DFT results

BiSb3Se4Te2 (R3m); Hartree-Fock; theoretical smallest valence-to-conduction band gap at the same k-point: 4.635 eV
B3N2P (I-4m2), uniaxial strain ε = -0.8% along [110]; MS2; theoretical smallest valence-to-conduction band gap at the same k-point: 2.101 eV